DFT results

Compound & Space group & Method & Incompressibility [GPa] \\
\hline
Nb3MoCo2 & Fmm2 & PET-OMat-S (machine-learned potential) & 205 \\
LiAuTe & #186 & PBEsol & 59 \\
Ba$_2$AuAs & #166 & PET-OMAD-S (machine-learned potential) & 25 \\
SbAlSe$_3$ & #160 & LDA & 43 \\
TiNb3C2P2 & P3m1 & MACE-MPA-0 (machine-learned potential) & 231 \\
LiTlSSe & #9 & PET-OMat-S (machine-learned potential) & 30 \\
MgHfBi & P4/nmm & PET-OMat-S (machine-learned potential) & 60 \\
B4PAsSb2 & Pmm2 & PET-MAD-S 1.6 (machine-learned potential) & 127 \\
CrWMo$_2$Pt$_8$ & #139 & PBEsol & 282 \\
ZrMo$_2$AlN$_4$ & #156 & PET-OMAD-S (machine-learned potential) & 206 \\
Na$_4$OCl$_2$ & #139 & SevenNet-l3i5 (machine-learned potential) & 27 \\
Cd$_4$Sn$_2$SeTe$_5$ & #156 & MACE-MPA-0 (machine-learned potential) & 44 \\
Pd$_4$Au$_3$Al & #139 & PBEsol & 186 \\
W$_2$IrCo & #139 & MACE-MPA-0 (machine-learned potential) & 319 \\
NbBrCl & #156 & rVV10 & 42 \\
NbW$_3$CN$_3$ & #38 & MACE-MPA-0 (machine-learned potential) & 377 \\